Simulation summary

crystal	case	theory	remark	Bader effective charge of that O [e]
amorphous indium zinc oxide (In:Zn = 5:1 in atomic ratio) with interstitial oxygen	charge -1, with O bonded to In at 2.18 Å, In at 2.27 Å, Zn at 2.32 Å, In at 2.46 Å, In at 2.48 Å	DFT (r2SCAN)	a learned potential made the glass	-1.04